DFT results

Fe6Co4PdNi [P2/m], neutral vacant Co site (site 2 of 2), 24-atom cell / HSE06 / net spin moment of the cell: 53.6 μB / largest spin moment on one atom: 3.408 μB